Computed values

The etch step (*O)3SiF + CH3F(g) → (*O)2SiF2 + *OCH3 (CH3F breaking the Si-O back bond) on α-cristobalite SiO₂(101) surface with a coverage of 4.9 F/nm² (1.63 nm² cell) was studied in transition-state theory on r2SCAN+rVV10 (remark: this method missed its lab check on barriers), where its log10 of the rate of crossing the barrier in s⁻¹ (from the gas at 1 Torr, per free site, 25 °C) equals -37.8, its log10 of the rate of crossing the barrier in s⁻¹ (from the gas at 1 Torr, per free site, 250 °C) equals -20.4, its log10 of the rate of crossing the barrier in s⁻¹ (from the gas at 1 Torr, per free site, 600 °C) equals -10.9, its log10 of the rate constant of crossing the barrier in s⁻¹ (from the adsorbed state, 25 °C) equals -33.0, its log10 of the rate constant of crossing the barrier in s⁻¹ (from the adsorbed state, 250 °C) equals -13.8 and its log10 of the rate constant of crossing the barrier in s⁻¹ (from the adsorbed state, 600 °C) equals -3.5.
The reaction Si2H6(g) → Si2H5* + H* (dissociative adsorption) at two bonded surface atoms (bare Si and bare Si) on Si(110) surface with all other surface sites capped by H (1.25 nm² cell) was studied in transition-state theory on RPBE//r2SCAN+rVV10 (remark: r2SCAN+rVV10 missed its lab check on barriers), where its log10 of the rate of crossing the barrier in s⁻¹ (from the gas at 1 Torr, per free site, 400 °C) equals -2.7, its log10 of the rate of crossing the barrier in s⁻¹ (from the gas at 1 Torr, per free site, 600 °C) equals -1.7, its log10 of the rate of crossing the barrier in s⁻¹ (from the gas at 1 Torr, per free site, 800 °C) equals -1.0 and its log10 of the rate of crossing the barrier in s⁻¹ (from the gas at 1 Torr, per free site, 1000 °C) equals -0.5.
The reaction GeH3SiH3(g) + H* → SiH3* + GeH4(g) (exchange with a surface group; the two bonds swap partners) at a surface Ge atom next to Ge on hydrogen-covered Si(001) with a (2×1) reconstruction (2.36 nm² cell) was studied in transition-state theory on rev-vdW-DF2//r2SCAN+rVV10 (remark: not checked against measurements), where its log10 of the rate of crossing the barrier in s⁻¹ (from the gas at 1 Torr, per free site, 400 °C) equals -10.1, its log10 of the rate of crossing the barrier in s⁻¹ (from the gas at 1 Torr, per free site, 600 °C) equals -7.1, its log10 of the rate of crossing the barrier in s⁻¹ (from the gas at 1 Torr, per free site, 800 °C) equals -5.2, its log10 of the rate of crossing the barrier in s⁻¹ (from the gas at 1 Torr, per free site, 1000 °C) equals -3.8, its log10 of the rate constant of crossing the barrier in s⁻¹ (from the adsorbed state, 400 °C) equals -1.4 and its log10 of the rate constant of crossing the barrier in s⁻¹ (from the adsorbed state, 600 °C) equals 2.0.
Within transition-state theory on rev-vdW-DF2//r2SCAN+rVV10, the reaction SiH2Cl2(g) → SiHCl2* + H* (dissociative adsorption) at the two atoms of one dimer (bare Ge and bare Ge) on clean Ge(001)-2×1, strained by −1.5% in its plane (2.48 nm² cell) (remark: r2SCAN+rVV10 missed its lab check on barriers) is found to have a log10 of the rate of crossing the barrier in s⁻¹ (from the gas at 1 Torr, per free site, 300 °C) of -1.5, a log10 of the rate of crossing the barrier in s⁻¹ (from the gas at 1 Torr, per free site, 400 °C) of -1.1, a log10 of the rate of crossing the barrier in s⁻¹ (from the gas at 1 Torr, per free site, 500 °C) of -0.8, a log10 of the rate constant of crossing the barrier in s⁻¹ (from the adsorbed state, 300 °C) of 6.3, a log10 of the rate constant of crossing the barrier in s⁻¹ (from the adsorbed state, 400 °C) of 7.1 and a log10 of the rate constant of crossing the barrier in s⁻¹ (from the adsorbed state, 500 °C) of 7.6.